We ran hybrid DFT (HSE06) on molybdenum disilicide (Cmcm) and found that its calculated band gap E<sub>g</sub> is 0.0 eV.
When MoWO5 (Amm2) is calculated with MACE-MPA-0 (machine-learned potential), the lowest q = 0 optical phonon frequency ν<sub>opt</sub> (minus sign if imaginary) is 69.47 cm-1.
When TaCo<sub>2</sub>As<sub>2</sub> (P-3m1) is calculated with DFT-PBEsol (remark: without LO-TO splitting), the highest-frequency Γ mode without LO–TO splitting is 324 cm-1.
When LaThSe4Cl4 (C2) is calculated with rVV10 (remark: doubtful: the cell and its end members may not have kept one structure), the ΔH<sub>mix</sub> relative to ThSe<sub>2</sub>Cl<sub>2</sub> (C2/m) and LaSe<sub>2</sub>Cl<sub>2</sub> (C2/m) is -20.92 meV atom⁻¹.